We ran r2SCAN+rVV10 on EtOH on the clean TiC(100) surface (coverage 0.82 × 10¹⁴ cm⁻², molecular state) (remark: this method missed its lab check) and found that its adsorption energy (negative if bound) is -0.87 eV. When GaMe3 adsorbed on TiN(111), with a full layer of F in the places of the next N (coverage 1.08 × 10¹⁴ cm⁻², molecular state) is calculated with vdW-DF2 (remark: not checked against measurements; an idealized termination), the adsorption energy (negative if bound) is -0.46 eV. When O₃ adsorbed on CH₂CHCH₂-precovered Rh(211) with 2.8 CH₂CHCH₂ per nm² (1.07 nm² surface supercell) is calculated with RPBE//rev-vdW-DF2 (remark: the same calculation in rev-vdW-DF2 missed its lab check on clean surfaces; an adsorbed state may be short-lived; it may split as it lands), the adsorption energy (negative if bound) is -1.63 eV and the change in adsorption energy from the clean surface (positive if weaker) is 0.74 eV. We ran RPBE-D3//r2SCAN+rVV10 on RuO4 adsorbed on Ge(100)-(2×1), with one H on each dimer atom (coverage 0.78 per nm², intact) (remark: not checked against measurements; the gap nearly closes, so it's sensitive to the cell and method; at best metastable, as a reacted form is lower in r2SCAN+rVV10) and found that its adsorption energy (negative if bound) is -0.64 eV. When Ni(dmap)2 adsorbed on Ni/Si-terminated NiSi(111) precovered with 3.9 I per nm² (1.54 nm² cell, dmap: 1-dimethylamino-2-propoxide) is calculated with RPBE//rev-vdW-DF2 (remark: the same calculation in rev-vdW-DF2 missed its lab check on clean surfaces), the adsorption energy (negative if bound) is -1.04 eV. We ran RPBE//rev-vdW-DF2 on AlCl₃ on γ-TiAl(110), Al-terminated, precovered with I (6.6 nm⁻²) (1.37 nm² surface supercell) (remark: the same calculation in rev-vdW-DF2 missed its lab check on clean surfaces; the surface itself rearranges; may include a further rebuilding of the surface) and found that its adsorption energy (negative if bound) is -0.09 eV. When RuCp2 adsorbed on α-quartz SiO2(0001) with 9.7 F per nm² (coverage 0.70 × 10¹⁴ cm⁻², molecular state) is calculated with ωB97M-V//r2SCAN+rVV10 (remark: not checked against measurements), the adsorption energy (negative if bound) is -0.39 eV. We ran rev-vdW-DF2//r2SCAN+rVV10 on SiH₃Cl/m-ZrO₂(-111) (clean surface) (coverage 0.75 × 10¹⁴ cm⁻², molecular state) (remark: not checked against measurements; at best metastable, as a reacted form is lower in r2SCAN+rVV10) and found that its adsorption energy (negative if bound) is -0.80 eV. We ran rev-vdW-DF2 on cyclo-CH₂CH₂CH₂CH₂CH₂/RuAl(110) (Al/Ru termination) (remark: this method missed its lab check) and found that its adsorption energy (negative if bound) is -0.73 eV and its formation energy (against CH4(g) and H2(g)) is 2.73 eV. We ran optB88-vdW//rev-vdW-DF2 on O₃ on Ir(211) with 1.6 preadsorbed MeCp ligands per nm² (1.82 nm² surface supercell) (remark: the same calculation in rev-vdW-DF2 missed its lab check on clean surfaces; includes a transfer of charge that depends on the cell, and is probably overstated; an adsorbed state may be short-lived; only a state on top of the layer, and a chemisorbed one may have been missed; it may split as it lands) and found that its adsorption energy (negative if bound) is -1.01 eV. When atomic N adsorbed on GaN(0001), with three Cl for every four top Ga atoms (θ = 0.95 nm⁻²) is calculated with HSE06-D3//r2SCAN+rVV10 (remark: not checked against measurements; the slab has an unscreened polarization field; at best metastable, as a reacted form is lower in r2SCAN+rVV10; a bond of the surface opens), the adsorption energy (negative if bound) is -1.72 eV and the adsorption energy (against half a free N2 molecule) is 3.18 eV. We ran rev-vdW-DF2//r2SCAN+rVV10 on SiH₃(NiPr₂)/fluorinated rutile-SnO₂(110) (F_t 4.7 nm⁻², F_br 4.7 nm⁻²) (coverage 0.78 × 10¹⁴ cm⁻², molecular state) (remark: not checked against measurements; its spin isn't that in which it was relaxed; the gap nearly closes, so it's sensitive to the cell and method; depends on the slab's thickness; at best metastable, as a reacted form is lower in r2SCAN+rVV10) and found that its adsorption energy (negative if bound) is -1.38 eV. We ran r2SCAN+rVV10//rev-vdW-DF2 on atomic Cl on the (110) facet of RhAl terminated by both Al and Rh, precovered with 4.9 AlCl per square nanometre (1.01 nm² surface supercell) (remark: the same calculation in rev-vdW-DF2 missed its lab check on clean surfaces; an adsorbed state may be short-lived) and found that its adsorption energy (negative if bound) is -3.41 eV and its change in adsorption energy from the clean surface (positive if weaker) is 0.28 eV. We ran RPBE//rev-vdW-DF2 on Cu(acac)2 adsorbed on Al/Cu-terminated η2-CuAl(001) (axes b < c < a) (acac: acetylacetonate) (remark: the same calculation in rev-vdW-DF2 missed its lab check) and found that its adsorption energy (negative if bound) is -2.29 eV and its formation energy (against Cu(s), CH4(g), H2O(g) and H2(g)) is 11.12 eV. When HBr adsorbed on α-Al₂O₃(1-102) fluorinated to 8.2 terminal (μ1) F and 8.2 bridging F per nm² (coverage 0.82 × 10¹⁴ cm⁻², molecular state) is calculated with RPBE-D3//r2SCAN+rVV10 (remark: not checked against measurements; the surface is metastable, as it has a lower form), the adsorption energy (negative if bound) is -0.19 eV. We ran vdW-DF2 on C2H4 adsorbed on bare θ-TaN(0001), ending in Ta (coverage 1.12 per nm², intact) (remark: the same calculation in r2SCAN+rVV10 missed its lab check; the surface is metastable, as it has a lower form) and found that its adsorption energy (negative if bound) is -1.45 eV. We ran rev-vdW-DF2 on H₂O adsorbed on Ru(0001) with an Cl precoverage of 5.9 nm⁻² (1.02 nm² surface supercell) (remark: this method missed its lab check on clean surfaces) and found that its adsorption energy (negative if bound) is -0.77 eV and its change in adsorption energy from the clean surface (positive if weaker) is -0.16 eV. We ran r2SCAN+rVV10 on XeF₂ on hydroxylated β-Ga₂O₃(010) carrying 5.8 on-top and 5.8 bridging OH groups per square nanometre (coverage 0.73 × 10¹⁴ cm⁻², molecular state) (remark: not checked against measurements; at best metastable, as a reacted form is lower in r2SCAN+rVV10) and found that its adsorption energy (negative if bound) is -0.79 eV. We ran r2SCAN+rVV10//rev-vdW-DF2 on AlH3(N(CH3)3) adsorbed on Al-terminated Al3Ta(110) precovered with 17.2 Al per nm² (1.4 nm² surface supercell) (remark: the same calculation in rev-vdW-DF2 missed its lab check on clean surfaces) and found that its adsorption energy (negative if bound) is -1.03 eV and its change in adsorption energy from the clean surface (positive if weaker) is 0.80 eV. We ran RPBE//rev-vdW-DF2 on Mo(N(CH3)2)4 adsorbed on Si-terminated tetragonal MoSi2(112) precovered with 4.8 H per nm² (1.65 nm² surface supercell) (remark: the same calculation in rev-vdW-DF2 missed its lab check on clean surfaces) and found that its adsorption energy (negative if bound) is -0.10 eV. When Mo(PhEt)2 adsorbed on Mo(110) precovered with 4.6 NH per nm² (1.75 nm² cell, PhEt: ethylbenzene) is calculated with optB88-vdW//rev-vdW-DF2 (remark: the same calculation in rev-vdW-DF2 missed its lab check on clean surfaces), the adsorption energy (negative if bound) is -1.34 eV and the change in adsorption energy from the clean surface (positive if weaker) is 0.77 eV. When atomic chlorine adsorbed on the Si-terminated (10-12) surface of NbSi₂ with 13.7 preadsorbed fluorine atoms per nm² (1.53 nm² surface supercell) is calculated with RPBE//rev-vdW-DF2 (remark: the same calculation in rev-vdW-DF2 missed its lab check on clean surfaces; the surface itself rearranges; may include a further rebuilding of the surface), the adsorption energy (negative if bound) is -2.36 eV and the change in adsorption energy from the clean surface (positive if weaker) is 0.86 eV. We ran r2SCAN+rVV10//rev-vdW-DF2 on SiCl4 adsorbed on Si-terminated MnP-type RhSi(011) (axes b < a < c) precovered with 3.8 CH2CHCH2 per nm² (1.58 nm² surface supercell) (remark: the same calculation in rev-vdW-DF2 missed its lab check on clean surfaces; the layer rearranges into a lower form than its reference) and found that its adsorption energy (negative if bound) is -0.39 eV and its change in adsorption energy from the clean surface (positive if weaker) is 0.12 eV. When EtOH adsorbed on zinc-blende ZnS(110), with one H2S for each top Zn, a third of them split into SH and H (coverage 0.82 per nm², intact) is calculated with ωB97M-V//r2SCAN+rVV10 (remark: not checked against measurements), the adsorption energy (negative if bound) is -0.56 eV. We ran r2SCAN+rVV10 on EtOH adsorbed on Si(100)-(2×1), with one Br on each dimer atom (coverage 0.85 × 10¹⁴ cm⁻², molecular state) (remark: not checked against measurements) and found that its adsorption energy (negative if bound) is -0.31 eV. We ran rev-vdW-DF2 on Si₃H₈ adsorbed on (112)-oriented, Si-terminated tetragonal WSi₂ after prior adsorption of 6.4 Br atoms/nm² (1.24 nm² surface supercell) (remark: this method missed its lab check on clean surfaces; the surface itself rearranges; the layer has a lower arrangement that the search missed) and found that its adsorption energy (negative if bound) is -0.44 eV and its change in adsorption energy from the clean surface (positive if weaker) is 0.10 eV. When atomic nitrogen adsorbed on the clean (110) facet of Nb (θ = 0.81 nm⁻²) is calculated with rev-vdW-DF2 (remark: the same calculation in r2SCAN+rVV10 missed its lab check), the adsorption energy (negative if bound) is -7.77 eV and the adsorption energy (against half a free N2 molecule) is -2.61 eV. We ran rev-vdW-DF2 on atomic F adsorbate on Si-terminated Mo₃Si(110) with a preadsorbed F density of 17.7 per nm² (1.35 nm² surface supercell) (remark: this method missed its lab check on clean surfaces; the surface itself rearranges; the layer rearranges into a higher form than its reference, and a lower one may exist) and found that its adsorption energy (negative if bound) is -3.80 eV and its change in adsorption energy from the clean surface (positive if weaker) is 1.30 eV. When SiH₃N(CH₃)₂ adsorbed on Si-terminated CoSi₂(111) with 3.4 EtCp groups per nm² adsorbed beforehand (1.49 nm² surface supercell) is calculated with r2SCAN+rVV10//rev-vdW-DF2 (remark: the same calculation in rev-vdW-DF2 missed its lab check on clean surfaces; the layer has a lower arrangement that the search missed), the adsorption energy (negative if bound) is -0.42 eV. When Pt(CH₂CHCH₂)₂ adsorbed on a PtSi(011) slab (axes b < a < c), Si-terminated and precovered with 15.8 Si per nm² (1.58 nm² surface supercell) is calculated with r2SCAN+rVV10//rev-vdW-DF2 (remark: the same calculation in rev-vdW-DF2 missed its lab check on clean surfaces; the surface itself rearranges; the search may have missed a lower arrangement of the layer), the adsorption energy (negative if bound) is -3.28 eV. When InMe3 adsorbed on β-Si3N4(0001) with 6.0 Si-H and 6.0 NH per nm² (coverage 0.67 per nm², intact) is calculated with rev-vdW-DF2//r2SCAN+rVV10 (remark: not checked against measurements), the adsorption energy (negative if bound) is -0.71 eV. When a TiBr₄ surface species on the silicon termination of C54-TiSi₂(111) with CH₃ preadsorbed at an areal density of 8.8 nm⁻² (1.36 nm² surface supercell) is calculated with RPBE//rev-vdW-DF2 (remark: the same calculation in rev-vdW-DF2 missed its lab check on clean surfaces; the surface itself rearranges; may include a further rebuilding of the surface), the adsorption energy (negative if bound) is 0.11 eV.